Computed values

Within DD-PBE0 on HSE06 geometries, S on the O site neighboring an O monovacancy in m-HfO2 (charge +1, spin 1/2, on the O site with 3 Hf at a mean 2.08 Å and the O site with 3 Hf at a mean 2.08 Å, about C1 symmetry, nucleus: Hf with 7 O at 2.04 to 2.24 Å, 3.47 Å from the atom with the most spin) (remark: hardly checked against measurements for such a metal; the orbital term is left out, and may be large; the isotropic part lacks core polarization) is found to have a ¹⁷⁷Hf Fermi contact hyperfine interaction of 13.1 MHz and an axial part (A∥ − A_iso)/2 of the ¹⁷⁷Hf hyperfine tensor of 0.46 MHz. Within DD-r²SCAN, B on the Si site neighboring P on the Si site in alpha-quartz SiO2 (space group P3221) (total magnetic moment 1 μB for q = -1 and 0 μB for q = -2, metastable configuration at q = -1) (remark: one charge is never the lowest (negative U); the pair isn't bound at some charges; such values missed their lab check) is found to have a relaxation energy in charge state -1, from the equilibrium geometry of charge state -2 of 3.29 eV and a relaxation energy in charge state -2, from the equilibrium geometry of charge state -1 of 3.05 eV. Within PBEsol ΔSCF on r²SCAN+rVV10 geometries, a Cl atom (in CH3AlClO3; bonded to Al; accepting 2 H bonds from O) of the adsorbed product of the step O-AlMeCl* + O3 → O-AlCl(CH2-OOOH)* (earlier: AlMe2Cl monomer binds at O-H and loses Me as CH4) on hydroxylated α-Al2O3(0001) termination with 15.3 μ-OH/nm² (surface concentration Γ = 0.73 nm⁻²) (remark: not checked against measurements; the product may have lower forms) is found to have a ΔE_B(Cl 2p3/2) relative to gaseous Me2AlCl, Cl bonded to Al of -3.00 eV.